First-principles data

DFT-PBE gives Pb3Se2Te [Immm] (-2.4% uniaxial strain along [010], other dimensions held) an average distance from each atom to its closest neighbor of 3.101 angstrom, a shortest Pb–neighbor distance in the first coordination shell of 3.101 angstrom and a longest Pb–neighbour distance in the first coordination sphere of 3.261 angstrom.